## Ga₃In₂NiY₃ [P31m, trigonal], cadmium on the gallium site, 1 out of 9
r2SCAN+SOC results
average DOS within approximately ±0.4 eV of the Fermi level: 0.357 states/eV per atom